With PBEsol+D3(BJ), we obtain for Na2Ba2H3F3 [P-4m2] (at 6 GPa) a hole mass (harmonic mean over directions) of 1.496 m_e.